| Compound | Space group | Case | Method | Remark | Result |
|---|---|---|---|---|---|
| Sc,Ta-codoped polar orthorhombic HfO$_2$ (Pca2₁) with 3.12% Sc and 3.12% Ta on the cation sites | - | 0 GPa, Hf$_{30}$ScTaO$_{64}$ quasirandom supercell, single configuration | HSE06 | not checked against measurements | Hill-averaged bulk modulus 218 GPa; modulus of rigidity (Hill average) 118 GPa |
| 2H-molybdenum disulfide | P6$_3$/mmc | Ca incorporated on the Mo sublattice (Ca$_{\mathrm{Mo}}$) | HSE06 | a further charge may be stable; the carriers may be the host's own | lower limit of the stable charge states -2 e |
| Si-rich a-SiN:H with 13 at.% H (Si$_{52}$N$_{56}$H$_{16}$ model) | - | reaction Si-N + H2O → Si-OH + H-N of one molecule with one Si-N bond, at one 1.81 Å bond picked for a low product, with the attacked Si bonded to 1 H, 2 N and 1 Si, and the leaving N to 3 Si at angles of 107° and 133° to the bond | r2SCAN+rVV10 | barely checked against measurements; the glass is a bond-switching model; probably about 0.2 eV too low, to judge by coupled cluster on molecules | activation energy relative to the molecule's lowest-energy state next to the bond 1.00 eV |
| reaction Mo(N(CH3)2)* + H* → Mo* + HN(CH3)2* on Si-terminated tetragonal MoSi2(112) | - | - | r2SCAN+rVV10//rev-vdW-DF2 | the same calculation in rev-vdW-DF2 missed its lab check; the saddle is only one stage's, and another may be higher; DFT didn't follow the whole path | reaction barrier referenced to the separately adsorbed reactants 1.63 eV |